Simulation summary

Crystal & Case & Functional & Remark & Result \\
\hline
bare Ru(0001) slab & surface Ru atom (bonded to 9 Ru, and to O of the adsorbate; 0.1 Å above the adsorbate-free surface's top heavy atom; one of 5 alike) beside reacted O3 (split into 3 × O (on Ru)), coverage 0.99 per nm² & r2SCAN ΔSCF on r2SCAN+rVV10 geometries & other products may be lower & core-level Ru 3d5/2 binding energy (from the Fermi level, calibrated to one measured line) 279.96 eV; core-level Ru 3d5/2 binding-energy shift (relative to the substrate's own line) -0.03 eV; initial-state part of the Ru 3d5/2 shift (relative to the substrate's own line) 0.05 eV; final-state (screening) part of the Ru 3d5/2 shift (relative to the substrate's own line) -0.08 eV \\
bare (110) face of RuAl & surface Ru atom (bonded to 6 Al and 4 Ru, and to Cl of the adsorbate; level with the adsorbate-free surface's top heavy atom; one of 2 alike) beside reacted HfCl4 (split into Cl3Hf (on Al and Ru) and Cl (on Al and Ru)), coverage 1.00 per nm² & RPBE ΔSCF on r2SCAN+rVV10 geometries & its lab check passed, but had no case like this; its calibration, in a metal, may not carry over; other products may be lower & core-level Ru 3d5/2 binding energy (from the Fermi level, calibrated to one measured line) 278.67 eV \\